Calculated properties

formula; space group; functional; maximum on-site magnetic moment [Bohr magnetons]; saturation magnetic polarisation J_s [T]
Ag2CuO4; P21/c; r²SCANh; 0.18; 0.13